{"compound": "IrO2F", "space_group": "Cc, no. 9", "method": "r2SCAN", "mean on-site interatomic force constant (IFC) for Ir [N/m]": 645, "mean on-site interatomic force constant (IFC) for O [N/m]": 260, "mean on-site interatomic force constant (IFC) for F [N/m]": 140}
{"compound": "jacobsite (manganese ferrite)", "method": "r2SCAN+U", "mean on-site interatomic force constant (IFC) for Mn [N/m]": 178, "mean on-site interatomic force constant (IFC) for Fe [N/m]": 232, "mean on-site interatomic force constant (IFC) for O [N/m]": 187}
{"compound": "C4H14F5N2Sc", "space_group": "Ibam, no. 72", "method": "r2SCAN+rVV10", "mean on-site interatomic force constant (IFC) for N [N/m]": 985, "mean on-site interatomic force constant (IFC) for H [N/m]": 240, "mean on-site interatomic force constant (IFC) for Sc [N/m]": 321, "mean on-site interatomic force constant (IFC) for C [N/m]": 828, "mean on-site interatomic force constant (IFC) for F [N/m]": 93}
{"compound": "CoTiTeO6", "space_group": "P-31c", "method": "r2SCAN+U", "mean on-site interatomic force constant (IFC) for Co [N/m]": 111, "mean on-site interatomic force constant (IFC) for Ti [N/m]": 345, "mean on-site interatomic force constant (IFC) for Te [N/m]": 728, "mean on-site interatomic force constant (IFC) for O [N/m]": 235}
{"compound": "spinel CuRh2S4", "space_group": "Fd-3m", "method": "r2SCAN", "mean on-site interatomic force constant (IFC) for Cu [N/m]": 87, "mean on-site interatomic force constant (IFC) for Rh [N/m]": 206, "mean on-site interatomic force constant (IFC) for S [N/m]": 170}
{"compound": "BaSr2CaSb2O", "space_group": "I4mm, no. 107", "method": "r2SCAN+rVV10", "mean on-site interatomic force constant (IFC) for Ba [N/m]": 62, "mean on-site interatomic force constant (IFC) for Sr [N/m]": 93, "mean on-site interatomic force constant (IFC) for Ca [N/m]": 53, "mean on-site interatomic force constant (IFC) for Sb [N/m]": 70, "mean on-site interatomic force constant (IFC) for O [N/m]": 93}
{"compound": "CuCd2GaS4", "space_group": "Cm, no. 8", "method": "r2SCAN", "mean on-site interatomic force constant (IFC) for Cu [N/m]": 46, "mean on-site interatomic force constant (IFC) for Cd [N/m]": 110, "mean on-site interatomic force constant (IFC) for Ga [N/m]": 144, "mean on-site interatomic force constant (IFC) for S [N/m]": 137}
{"compound": "BaLaCuO2(BO3)", "space_group": "P4bm, no. 100", "method": "r2SCAN", "mean on-site interatomic force constant (IFC) for Ba [N/m]": 97, "mean on-site interatomic force constant (IFC) for La [N/m]": 193, "mean on-site interatomic force constant (IFC) for Cu [N/m]": 194, "mean on-site interatomic force constant (IFC) for B [N/m]": 590, "mean on-site interatomic force constant (IFC) for O [N/m]": 218}